{"compound": "SiO2(101) surface (α-cristobalite) bearing 4.9 OH/nm² as single silanols", "system": "reaction O-WCl4* + Si2H6 → O-WHCl3* + SiH2(SiH3)Cl (ligand swap with a co-reactant; following O-H* + WCl5 → O-WCl4* + HCl; the grafted W is bonded to one O and one OH of the surface), A = 1.63 nm² per surface cell", "method": "r2SCAN+rVV10", "remark": "not checked against measurements; the reference surface relaxed to a lower form", "activation barrier (from the adsorbed state) [eV]": 0.93, "transition-state energy (relative to the separated reactants) [eV]": 0.57, "reverse barrier (from the adsorbed products) [eV]": 0.72, "overall barrier (largest rise from any state to a later one, desorption included) [eV]": 0.93}